First-principles data

We ran r2SCAN+U on AlCoMnO4 (space group P4_122, #91) (at 300 K) and found that its frequency below which heat is carried in 100 nm grains (50%) is 104 cm-1 and its frequency below which heat is carried in 100 nm grains (90%) is 227 cm-1.

We ran DFT-HSE06 on Ba2CuSbO6 (space group I4/mmm) and found that its electronic permittivity is 6.39, its refractive index is 2.53, its birefringence is 0.595, its reflectance below the gap is 0.188 and its electronic polarisability is 20.9 Å³ per formula unit.

We ran DFT-r2SCAN on palladium(IV) fluoride (PdF4) (space group Fdd2, #43) and found that its powder d is 21.0 pm/V, its largest d with pump and harmonic polarised alike is 28.1 pm/V and its Miller ratio is 0.750 pm/V.

We ran HSE06 + spin-orbit coupling on electrons in Cs2RbYF6 (space group Fm-3m) and found that its highest power factor over relaxation time (300 K) is 2.9 ×10¹⁰ W/(m K² s), its highest power factor over relaxation time (600 K) is 8.0 ×10¹⁰ W/(m K² s) and its highest power factor over relaxation time (900 K) is 14 ×10¹⁰ W/(m K² s).

We ran DFT-r2SCAN on SrAg6O4 (space group Pnna) and found that its rms displacement along one axis at 0 K (Ag) is 0.048 Å, its rms displacement along one axis at 0 K (Sr) is 0.042 Å and its rms displacement along one axis at 0 K (O) is 0.063 Å.

When p-type carriers in Ga2InN3 (space group Cc, #9) is calculated with HSE06 + spin-orbit coupling, the Seebeck coefficient at 300 K (doping 1e+18 per cm³) is 607 μV/K, the Seebeck coefficient at 300 K (doping 1e+19 per cm³) is 411 μV/K, the Seebeck coefficient at 300 K (doping 1e+20 per cm³) is 226 μV/K and the Seebeck coefficient at 300 K (doping 1e+21 per cm³) is 83 μV/K.

When Ba2F4MoO3 (space group Cc, #9) (at 300 K) is calculated with DFT-r2SCAN, the lattice thermal conductivity within one 100 nm grain (a) is 1.1 W/(m K), the lattice thermal conductivity within one 100 nm grain (b) is 0.87 W/(m K) and the lattice thermal conductivity within one 100 nm grain (c) is 1.5 W/(m K).

We ran DFT-r2SCAN on Ag2Al2S3Se (space group C2, #5) and found that its electron Frohlich coupling is 0.508, its electron polaron binding is 20 meV, its electron polaron mass is 0.25 m_e and its mean longitudinal polar phonon is 40 meV.

When 1T-platinum disulphide is calculated with r2SCAN + spin-orbit coupling (remark: The undoped crystal's own electrons and holes change the coefficient by 10 μV/K or more up to 10¹⁸ per cm³ at 600 K and up to 10¹⁹ at 900 K, and the second set's often at heavier doping and lower temperature too. Those values, of which some even have their sign reversed, hang on the gap, and on giving electrons and holes the same relaxation time. r2SCAN usually makes a gap too narrow. HSE06 gives these bands a gap of 1.29 eV), the undoped conductivity over relaxation time (600 K) is 0.0068 ×10¹⁸ per Ω m s and the undoped conductivity over relaxation time (900 K) is 0.20 ×10¹⁸ per Ω m s.

We ran DFT-r2SCAN on vanadium digermanide (VGe2) (space group P6_222, #180) and found that its vibrational free energy (50 K) is 36 meV/atom, its vibrational free energy (100 K) is 34 meV/atom, its vibrational free energy (200 K) is 19 meV/atom, its vibrational free energy (298 K) is -6 meV/atom, its vibrational free energy (600 K) is -125 meV/atom and its vibrational free energy (1000 K) is -343 meV/atom.

We ran DFT-HSE06 on AlCaLaO4 (space group I4mm, #107) and found that its electronic permittivity is 3.79, its refractive index is 1.95, its birefringence is 0.019, its reflectance below the gap is 0.103 and its electronic polarisability is 9.73 Å³ per formula unit.

We ran r2SCAN + spin-orbit coupling on p-type carriers in AgF6PSe3 (space group C2/m, #12) and found that its Seebeck coefficient at 300 K (doping 1e+18 per cm³) is 655 μV/K, its Seebeck coefficient at 300 K (doping 1e+19 per cm³) is 457 μV/K, its Seebeck coefficient at 300 K (doping 1e+20 per cm³) is 266 μV/K and its Seebeck coefficient at 300 K (doping 1e+21 per cm³) is 106 μV/K.